Simulation summary

| crystal | symmetry | method | maximum local moment m_max [μB] | μ_0M_s [T] | magnitude of the spin polarization at the Fermi level [%] |
|---|---|---|---|---|---|
| trigonal intermetallic V2Fe7 | P-3m1, trigonal | DFT-r2SCAN | 2.67 | 1.43 | 6 |